Calculated properties

Crystal & Symmetry & Theory & Result \\
\hline
Mg$_{2}$Ag$_{5}$ & C2/m & EAM (force field) & lowest optical phonon at the zone centre (negative if imaginary) 71.65 cm⁻¹ \\
LaLuO$_{3}$ & P2$_{1}$/m & MACE-MPA-0 (machine-learned potential) & lowest optical phonon at the zone centre (negative if imaginary) 72.77 cm⁻¹ \\
W2MoSi6 & C222 & PBE & lowest optical phonon at the zone centre (negative if imaginary) 153.2 cm⁻¹ \\
Sn2Ge3SeTe4 & Cm & PET-OMAD-S (machine-learned potential) & lowest optical phonon at the zone centre (negative if imaginary) 39.12 cm⁻¹ \\
FeTeS & Pmn21 & PET-OMat-S (machine-learned potential) & lowest optical phonon at the zone centre (negative if imaginary) 110.3 cm⁻¹ \\
Ti$_{2}$N$_{2}$O & Cmc2$_{1}$ & PBE & lowest optical phonon at the zone centre (negative if imaginary) 113.9 cm⁻¹; mean electronic relative permittivity 5.993; long-wavelength refractive index (mean over directions) 2.448 \\
Mo$_{3}$CrN$_{4}$ & P$\bar{3}$m1 & PET-OMat-S (machine-learned potential) & lowest optical phonon at the zone centre (negative if imaginary) 119.8 cm⁻¹ \\
MoGeSi & I4mm & PET-OMat-S (machine-learned potential) & lowest optical phonon at the zone centre (negative if imaginary) 185.7 cm⁻¹ \\